InGaZnO4 (P2/m), Li on Zn's site next to interstitial H, Ga and Zn ordered in rows, charge +1, spin 1/2, about C1 symmetry, nucleus: Ga with 5 O at 1.85 to 2.10 Å, 1.98 Å from the atom with the most spin / r²SCAN on HSE06 geometries / quadrupole coupling eQVzz/h of ⁶⁹Ga 18.7 MHz / net spin on the atom (in its Voronoi cell) -0.008 electrons
Cu 3-atom cluster on α-cristobalite SiO2(101) with 4.9 Cl per square nanometre, unreacted with the surface / rev-vdW-DF2 (remark: the same calculation in r2SCAN+rVV10 missed its lab check; the flat form may be barely stable, or a saddle) / energy of the heaped or upright form less the flat-lying form -0.46 eV